{"compound": "Sc2TiO3", "space_group": "P-3m1", "method": "r2SCAN meta-GGA", "density [g/cm³]": 4.843, "mean distance to the nearest neighbour [Å]": 2.188, "lattice constant a [Å]": 3.125, "lattice constant c [Å]": 7.532, "mean distance from the O site to its 6 nearest neighbours [Å]": 2.198}
{"compound": "Ir4Mg3Si", "space_group": "I4/mmm", "method": "r2SCAN meta-GGA", "density [g/cm³]": 12.91, "mean distance to the nearest neighbour [Å]": 2.600, "lattice constant a [Å]": 4.269, "lattice constant c [Å]": 12.28, "mean distance from the Mg site to its first shell of neighbours [Å]": 2.777}
{"compound": "VSn3SSe7", "space_group": "P3m1", "method": "r2SCAN+D3(BJ)", "density [g/cm³]": 5.622, "mean distance to the nearest neighbour [Å]": 2.640, "lattice constant a [Å]": 3.737, "lattice constant c [Å]": 24.23, "mean distance from the V site to its 6 nearest neighbours [Å]": 2.561}
{"compound": "NiAlPb", "space_group": "F-43m", "method": "r2SCAN meta-GGA", "density [g/cm³]": 8.816, "mean distance to the nearest neighbour [Å]": 2.617, "lattice constant a [Å]": 6.043, "mean distance from the Pb site to its 4 nearest neighbours [Å]": 2.617}
{"compound": "V10Os", "space_group": "C2/m", "method": "r2SCAN meta-GGA", "density [g/cm³]": 7.975, "mean distance to the nearest neighbour [Å]": 2.540, "lattice constant a [Å]": 12.24, "lattice constant b [Å]": 4.241, "lattice constant c [Å]": 6.459, "β of the conventional cell [°]": 119.7}
{"compound": "MgSnSe2", "space_group": "P4/mmm", "method": "r2SCAN meta-GGA", "density [g/cm³]": 5.145, "mean distance to the nearest neighbour [Å]": 2.895, "lattice constant a [Å]": 4.096, "lattice constant c [Å]": 5.790, "mean distance from the Sn site to its 6 nearest neighbours [Å]": 2.896}
{"compound": "FeI3 (iron(III) iodide)", "space_group": "P-31m", "method": "r2SCAN+rVV10", "density [g/cm³]": 5.167, "mean distance to the nearest neighbour [Å]": 2.766, "lattice constant a [Å]": 6.937, "lattice constant c [Å]": 6.734, "mean distance from the Fe site to its 6 nearest neighbours [Å]": 2.766}
{"compound": "Hf8V3CrIr4", "space_group": "Pm-3m", "method": "r2SCAN meta-GGA", "density [g/cm³]": 14.40, "mean distance to the nearest neighbour [Å]": 2.796, "lattice constant a [Å]": 6.518, "mean distance from the Hf site to its 8 nearest neighbours [Å]": 2.823}
{"compound": "NaLi2Rh3Se6", "space_group": "R-3", "method": "HSE06 hybrid DFT", "density [g/cm³]": 6.017, "mean distance to the nearest neighbour [Å]": 2.576, "lattice constant a [Å]": 6.477, "lattice constant c [Å]": 18.67, "mean distance from the Se site to its 6 nearest neighbours [Å]": 2.672}
{"compound": "BaSn2Te3", "space_group": "P-3m1", "system": "P-3m1 order with 17% unlike pairs", "method": "HSE06 hybrid DFT", "density [g/cm³]": 5.857, "mean distance to the nearest neighbour [Å]": 3.278, "lattice constant a [Å]": 4.648, "lattice constant c [Å]": 22.96}
{"compound": "Ti5NbCu6", "space_group": "Immm", "method": "r2SCAN meta-GGA", "density [g/cm³]": 6.910, "mean distance to the nearest neighbour [Å]": 2.548, "lattice constant a [Å]": 4.289, "lattice constant b [Å]": 6.457, "lattice constant c [Å]": 12.38, "mean distance from the Cu site to its 13 nearest neighbours [Å]": 2.774}
{"compound": "MgFe2TaO6", "space_group": "R3", "method": "r2SCAN meta-GGA", "remark": "not the ground state", "density [g/cm³]": 6.407, "mean distance to the nearest neighbour [Å]": 1.966, "lattice constant a [Å]": 5.160, "lattice constant c [Å]": 13.92, "mean distance from the Fe site to its 6 nearest neighbours [Å]": 2.095}
{"compound": "AgTmSe2", "space_group": "R-3m", "method": "DFT (PBEsol)", "density [g/cm³]": 8.041, "mean distance to the nearest neighbour [Å]": 2.822, "lattice constant a [Å]": 4.123, "lattice constant c [Å]": 18.30, "mean distance from the Ag site to its 6 nearest neighbours [Å]": 2.816, "experiment": "AgTmSe2 (orthorhombic, AgErSe2 type, P212121): density 7.35 g/cm³ (X-ray density)"}
{"compound": "BaCd2Al", "space_group": "Cmcm", "method": "DFT (PBEsol)", "density [g/cm³]": 6.130, "mean distance to the nearest neighbour [Å]": 3.002, "lattice constant a [Å]": 4.949, "lattice constant b [Å]": 11.53, "lattice constant c [Å]": 7.388, "mean distance from the Cd site to its 4 nearest neighbours [Å]": 2.943}
{"compound": "PbP2O6F2", "space_group": "P-3", "method": "r2SCAN+D3(BJ)", "density [g/cm³]": 4.440, "mean distance to the nearest neighbour [Å]": 1.578, "lattice constant a [Å]": 5.050, "lattice constant c [Å]": 6.827, "mean distance from the Pb site to its 6 nearest neighbours [Å]": 2.140}
{"compound": "ordered AgSn0.5Si0.5Te2", "space_group": "C2", "method": "DFT (PBEsol)", "density [g/cm³]": 5.538, "mean distance to the nearest neighbour [Å]": 2.661}
{"compound": "USi3 (uranium trisilicide)", "space_group": "Pm-3m", "system": "+1% biaxial strain in the (001) plane", "method": "r2SCAN meta-GGA", "density [g/cm³]": 8.205, "mean distance to the nearest neighbour [Å]": 2.839, "shortest distance from U to its first shell of neighbours [Å]": 2.839, "longest distance from U to its first shell of neighbours [Å]": 2.862, "strain normal to the (001) plane [%]": -0.623, "experiment": "unstrained USi3 (L12 type, Pm-3m): density 8.15 g/cm³ (X-ray)"}
{"compound": "Y2CoTiO6", "space_group": "R-3", "method": "DFT (PBEsol)", "density [g/cm³]": 5.707, "mean distance to the nearest neighbour [Å]": 2.001, "lattice constant a [Å]": 5.477, "lattice constant c [Å]": 12.79, "mean distance from the Ti site to its 6 nearest neighbours [Å]": 1.940}
{"compound": "MnCo2Pt9", "space_group": "P4/mmm", "method": "DFT (PBEsol)", "density [g/cm³]": 18.76, "mean distance to the nearest neighbour [Å]": 2.706, "lattice constant a [Å]": 3.842, "lattice constant c [Å]": 11.56, "mean distance from the Pt site to its 12 nearest neighbours [Å]": 2.720}
{"compound": "In5GaN3Sb3", "space_group": "Pmm2", "method": "r2SCAN meta-GGA", "density [g/cm³]": 6.308, "mean distance to the nearest neighbour [Å]": 2.356, "lattice constant a [Å]": 3.546, "lattice constant b [Å]": 4.206, "lattice constant c [Å]": 18.55, "mean distance from the N site to its 4 nearest neighbours [Å]": 2.208}
{"compound": "TeSe", "space_group": "P63mc", "method": "DFT (PBEsol)", "density [g/cm³]": 4.037, "mean distance to the nearest neighbour [Å]": 2.727, "lattice constant a [Å]": 4.571, "shortest distance from Te to another atom [Å]": 2.727}
{"compound": "KInBr3", "space_group": "R3", "method": "HSE06 hybrid DFT", "density [g/cm³]": 3.478, "mean distance to the nearest neighbour [Å]": 2.874, "lattice constant a [Å]": 7.973, "lattice constant c [Å]": 20.48, "mean distance from the Br site to its first shell of neighbours [Å]": 2.707}
{"compound": "Sc2S2Se", "space_group": "R-3m", "method": "HSE06+D3", "density [g/cm³]": 3.396, "mean distance to the nearest neighbour [Å]": 2.546, "lattice constant a [Å]": 3.779, "lattice constant c [Å]": 27.64, "mean distance from the Sc site to its 6 nearest neighbours [Å]": 2.655}
{"compound": "V4FeO4", "space_group": "I4/m", "method": "r2SCAN meta-GGA", "density [g/cm³]": 5.792, "mean distance to the nearest neighbour [Å]": 2.048, "lattice constant a [Å]": 8.205, "lattice constant c [Å]": 2.756, "mean distance from the O site to its 6 nearest neighbours [Å]": 2.145}